First-principles data

## Nb2AuIn in I4/mmm, No. 139
r2SCAN results
4d orbital population per Nb atom (occupied states): 4.3
Nb 4d-band center vs. EF (occupied states): -1.81 eV
5d orbital population per Au atom (occupied states): 9.5
Au 5d-band center vs. EF (occupied states): -5.14 eV
5s orbital population per In atom (occupied states): 1.1
In 5s-band center vs. EF (occupied states): -6.42 eV

## Cs3SrPu2Cl9 in P-3m1
r2SCAN+U results
3p orbital population per Cl atom (occupied states): 5.6
occupied Cl 3p band center relative to the valence band maximum: -5.91 eV

## Pd2Au6Bi in C2/m, No. 12
r2SCAN results
6p orbital population per Bi atom (occupied states): 3.1
Bi 6p-band center vs. EF (occupied states): -4.30 eV

## PrRh4B4 in P42/nmc, No. 137
r2SCAN results
5d orbital population per Pr atom (occupied states): 2.1
Pr 5d-band center vs. EF (occupied states): -3.54 eV
4d orbital population per Rh atom (occupied states): 8.1
Rh 4d-band center vs. EF (occupied states): -3.43 eV
2p orbital population per B atom (occupied states): 2.4
B 2p-band center vs. EF (occupied states): -4.52 eV

## Na3Pa2ZrTe6 in C2/m, No. 12
r2SCAN+rVV10 results
6d orbital population per Pa atom (occupied states): 2.6
5f orbital population per Pa atom (occupied states): 1.9
Pa 5f-band center vs. EF (occupied states): -0.82 eV
4d orbital population per Zr atom (occupied states): 3.0
Zr 4d-band center vs. EF (occupied states): -2.31 eV
5s orbital population per Te atom (occupied states): 1.7

## Sc12Fe6Sn in Im-3
r2SCAN results
3d orbital population per Sc atom (occupied states): 1.9
Sc 3d-band center vs. EF (occupied states): -1.44 eV
3d orbital population per Fe atom (occupied states): 6.9
Fe 3d-band center vs. EF (occupied states): -2.27 eV
5s orbital population per Sn atom (occupied states): 1.4
Sn 5s-band center vs. EF (occupied states): -7.86 eV

## InVI2F in P4/mmm, No. 123
r2SCAN+U+rVV10 results
5p orbital population per I atom (occupied states): 5.3
occupied I 5p band center relative to the valence band maximum: -3.10 eV
2p orbital population per F atom (occupied states): 5.7
occupied F 2p band center relative to the valence band maximum: -5.32 eV

## Sn2SbSe in P4mm, No. 99
r2SCAN+rVV10 results
5s orbital population per Sn atom (occupied states): 1.7
Sn 5s-band center vs. EF (occupied states): -6.65 eV
5p orbital population per Sn atom (occupied states): 2.1
5s orbital population per Sb atom (occupied states): 1.6
Sb 5s-band center vs. EF (occupied states): -9.37 eV
5p orbital population per Sb atom (occupied states): 3.4

## 2H-WS2 in P63/mmc
r2SCAN+rVV10 results
5d orbital population per W atom (occupied states): 4.9
occupied W 5d band center relative to the valence band maximum: -3.99 eV
3p orbital population per S atom (occupied states): 4.3
occupied S 3p band center relative to the valence band maximum: -4.24 eV

## Ta3S5 in P1, No. 1
r2SCAN results
5d orbital population per Ta atom (occupied states): 4.0
3p orbital population per S atom (occupied states): 4.4
S 3p-band center vs. EF (occupied states): -4.69 eV

## YGaSn2 in P4/mmm, No. 123
r2SCAN results
4d orbital population per Y atom (occupied states): 2.3
Y 4d-band center vs. EF (occupied states): -2.84 eV
4s orbital population per Ga atom (occupied states): 1.4
Ga 4s-band center vs. EF (occupied states): -5.50 eV
4p orbital population per Ga atom (occupied states): 1.9
Ga 4p-band center vs. EF (occupied states): -3.32 eV

## Na4BaBr6 in Cmcm, No. 63
r2SCAN+rVV10 results
5p orbital population per Ba atom (occupied states): 6.0
occupied Ba 5p band center relative to the valence band maximum: -11.11 eV
4p orbital population per Br atom (occupied states): 5.8
occupied Br 4p band center relative to the valence band maximum: -1.00 eV